DFT results

[DFT-PBEsol] Ca₂N (space group No. 166), +0.75% equibiaxial strain in (0001): strain normal to the (0001) plane = -0.165 %
[DFT-PBEsol] InGaN2 (space group P3m1), -1% biaxial strain in the (0001) plane: strain normal to the (0001) plane = 0.604 %
[DFT-PBEsol] omega-phase Ti, -1.5% equibiaxial strain in (0001): strain normal to the (0001) plane = 0.709 %
[rev-vdW-DF2] ordered GeS₀.₅Te₀.₅ (space group No. 160), +1.5% equibiaxial strain in (0001): strain normal to the (0001) plane = -1.760 %